Calculated properties

* HfZrBr8 (P2): DFT-LDA (remark: doubtful) direction-averaged hole mass mh (harmonic mean) 1.238 m_0
* tetragonal Zn2SO (P4/mmm): r²SCAN (remark: doubtful: the gap is so narrow that the bands may be inverted) direction-averaged hole mass mh (harmonic mean) 0.360 m_0